DFT results

At the PBEsol + harmonic transition-state theory on rescaled r2SCAN geometries and vibrations level, Br_i migration in TiSi2 (Cmcm) (Br on the Si site with that Si atom displaced, slowest direction, along [010]) (remark: not checked against measurements; the lowest interstitial has a host atom off its site, which may take a high barrier to reach; the small cell strains the saddle, raising its energy; the barrier for three-dimensional diffusion is at rougher settings; one hop wasn't confirmed by a DFT saddle, so a barrier may be higher; a lower path may have been missed; most of the impurity would be trapped at vacancies, so a measured diffusivity would be lower; reaching this path from the most stable site may cost more) shows a log10 of the diffusion coefficient in m²/s at 100 °C of -30.4, a log10 of the diffusion coefficient in m²/s at 400 °C of -19.9, a log10 of the diffusion coefficient in m²/s at 800 °C of -15.1, an activation energy for diffusion from the Arrhenius slope at 400 °C of 1.73 eV and a log₁₀ of the diffusivity prefactor in m²/s at 400 °C of -6.9.
According to RPBE + harmonic transition-state theory on rescaled r2SCAN geometries and vibrations, P_i migration in TaN (P-6m2) (P on the N site with that N atom displaced, slowest direction, along [001]) (remark: not checked against measurements; the small cell strains the interstitial, raising its energy; the small cell strains the saddle, raising its energy; a lower path may have been missed; most of the impurity would be trapped at vacancies, so a measured diffusivity would be lower) has a log10 of the diffusion coefficient in m²/s at 100 °C of -80.0, a log10 of the diffusion coefficient in m²/s at 400 °C of -47.1, a log10 of the diffusion coefficient in m²/s at 800 °C of -31.8, an activation energy for diffusion from the Arrhenius slope at 400 °C of 5.47 eV and a log₁₀ of the diffusivity prefactor in m²/s at 400 °C of -6.1.